Calculated properties

Q: What does TASK give for F interstitial near the amorphous HfO$_2$/amorphous In$_3$GaZn$_2$O$_8$ interface (0.6 Å inside a-HfO$_2$ from interface 2, Hf coordination number 1 (q = +1) and 2 (q = -1)) (remark: one site in one model; includes a wider rearrangement of the stack; involves a charge at which the stack's own anions bond to each other; not converged with the cell's size; the same calculation in HSE06 missed its lab check)?
A: The (+1/-1) charge transition level above the a-In$_3$GaZn$_2$O$_8$ VBM is 0.28 eV.

Task: estimate the HSE result for carbon on the oxygen site with added hydrogen near the interface of a-Al$_2$O$_3$ on a-In$_3$GaZn$_2$O$_8$ (depth in a-In$_3$GaZn$_2$O$_8$ = 5.3 Å, relative to interface 1) (remark: one site in one model; one charge is only metastable; the passivant doesn't stay bonded at the defect; includes a wider rearrangement of the stack; an unsure charge correction; its depth differs with its charge; this method missed its lab check).
Answer: (+5/+4) charge transition level above the a-In$_3$GaZn$_2$O$_8$ VBM 6.99 eV